Simulation summary

Calculations on Zr₂Ni₂GeSb (110) in I4̄2d, no. 122 (8.4 Å thick film) with HISS yield a near-Fermi-level density of states (DOS, window half-width ≈ 0.2 eV) of 0.371 states/eV per atom.
Calculations on In₂AuCoSb₂ (112̄0) in R3̄m, no. 166 (8.9 Å thick film) with TM yield a near-Fermi-level density of states (DOS, window half-width ≈ 0.2 eV) of 0.562 states/eV per atom.
With DFT-PBEsol, we obtain for V₂Se₃ (010) in P2₁/m, no. 11 (8.2 Å thick film) a near-Fermi-level density of states (DOS, window half-width ≈ 0.2 eV) of 0.740 states/eV per atom.
With DFT-PBEsol, we obtain for Cu₅Zn₂Al (100) in I4/mmm, no. 139 (7.4 Å thick film) (remark: doubtful) a near-Fermi-level density of states (DOS, window half-width ≈ 0.2 eV) of 0.401 states/eV per atom.
With r2SCAN+rVV10, we obtain for BaNiGe₂ (112̄0) in R3̄m, no. 166 (4.1 Å thick film) a near-Fermi-level density of states (DOS, window half-width ≈ 0.2 eV) of 0.800 states/eV per atom.
With r2SCAN+SOC, we obtain for Hf₂ZrC₃ (110) in I4/mmm, no. 139 (9.3 Å thick film) a near-Fermi-level density of states (DOS, window half-width ≈ 0.2 eV) of 0.145 states/eV per atom.
Calculations on Ta₆CrRu (100) in I4/mmm, no. 139 (4.5 Å thick film) with r2SCAN+rVV10 yield a near-Fermi-level density of states (DOS, window half-width ≈ 0.2 eV) of 1.296 states/eV per atom.
Calculations on Ba₄IrCuZn₂ (112̄0) in P6̄m2, no. 187 (11.1 Å thick film) with HSEsol yield a near-Fermi-level density of states (DOS, window half-width ≈ 0.2 eV) of 0.508 states/eV per atom.
Calculations on Pd₄Au₅ (001) in Immm, no. 71 (11.9 Å thick film) with DFT-r2SCAN yield a near-Fermi-level density of states (DOS, window half-width ≈ 0.2 eV) of 0.607 states/eV per atom.
With DFT-HSE06, we obtain for Ta₈Nb₅ (100) in P1̄, no. 2 (15.7 Å thick film) a near-Fermi-level density of states (DOS, window half-width ≈ 0.2 eV) of 0.966 states/eV per atom.
Calculations on TaWMo₂C₄ (112̄0) in P3m1, no. 156 (7.3 Å thick film) with DFT-r2SCAN yield a near-Fermi-level density of states (DOS, window half-width ≈ 0.2 eV) of 0.533 states/eV per atom.
With DFT-PBEsol, we obtain for BaLa₃ (110) in P4/mmm, no. 123 (13.1 Å thick film) a near-Fermi-level density of states (DOS, window half-width ≈ 0.2 eV) of 1.699 states/eV per atom.